At the TASK on r²SCAN+rVV10 geometries level, a ferroelectric Pca2_1 Hf0.5Zr0.5O2(001) film sandwiched between Mo(110) electrodes under short-circuit conditions (single-domain cation-ordered film of 8 cation layers, sharp interfaces, bcc Mo electrodes strained to the film lattice, P relative to cubic fluorite) (remark: not checked against measurements) shows a normal component of the electric field within the film (negative if directed against the polarisation) of -0.5 MV/cm.